Calculations on the surface reaction CH$_2$N(a) → HCN(a) + H(a) on the Si termination of Mo$_3$Si(110) in the presence of 17.7 preadsorbed Si atoms per nm² (1.35 nm² cell) with optB88-vdW//rev-vdW-DF2 (remark: not checked against measurements; the surface itself rearranges; the layer rearranges into a higher form than its reference, and a lower one may exist; the layer rearranges into a lower form than its reference; the search may have missed a lower arrangement of the layer) yield a reaction energy (each species adsorbed separately) of 0.48 eV.
With optB88-vdW//rev-vdW-DF2, we obtain for the decomposition of chemisorbed or physisorbed Hf(NH$_3$)Br to surface-bound Hf(NH$_3$) and Br on Hf/N-terminated HfN(100) (remark: this method puts whole depositions too far uphill) a reaction energy (each species adsorbed separately) of 0.56 eV.